{"compound": "AgLa4NiO8", "space_group": "Cmmm, orthorhombic", "method": "PBE+U", "energy of formation [eV per atom]": -2.84}
{"compound": "Al3AsIn3Sb5", "space_group": "Pmm2, orthorhombic", "method": "PBEsol", "energy of formation [eV per atom]": -0.11}
{"compound": "O4TiZr", "space_group": "P-4m2, tetragonal", "experimental value": "O4TiZr (Pbcn): formation enthalpy = -2024.1 kJ/mol (298 K)", "method": "PBEsol", "energy of formation [eV per atom]": -3.20}
{"compound": "C4Pd4SrY", "space_group": "F222, orthorhombic", "method": "revPBE", "energy of formation [eV per atom]": 0.42}